First-principles data

According to DFT (PBEsol), MgZn3Se4 (Pm) has a heat of formation of -0.79 eV per atom. At the HSE06 hybrid DFT level, W7Ru (C2/m) shows a heat of formation of 0.10 eV per atom. At the SevenNet-0 (machine-learned potential) level, TiMoPtAl (Pmmm) shows a heat of formation of -0.78 eV per atom. According to PET-OMAD-S (machine-learned potential), KScSe2 (R-3m) has a heat of formation of -1.63 eV per atom. At the AM05 level, AuRhTe2 (R-3m) shows a heat of formation of -0.02 eV per atom. According to SevenNet-0 (machine-learned potential), ScHf3N2S2 (P3m1) has a heat of formation of -1.70 eV per atom. According to r²SCAN+SOC, Ta2Mo3W (Cmmm) has a heat of formation of -0.17 eV per atom. According to HSE06 hybrid DFT, CdTi2C (R3m) has a heat of formation of -0.64 eV per atom.